First-principles data

1. Y₄SbAsSe₂ (P2/m): r²SCAN+rVV10 Y 4d orbital occupancy per atom 2.1, Sb 5s orbital occupancy per atom 1.5, centre of gravity of the occupied Sb 5s states with respect to the Fermi energy -10.03 eV, Sb 5p orbital occupancy per atom 3.9, centre of gravity of the occupied Sb 5p states with respect to the Fermi energy -3.01 eV, As 4s orbital occupancy per atom 1.5
2. Sc5In2Si (I4/mcm): DFT (r2SCAN) Si 3p orbital occupancy per atom 3.2, centre of gravity of the occupied Si 3p states with respect to the Fermi energy -2.78 eV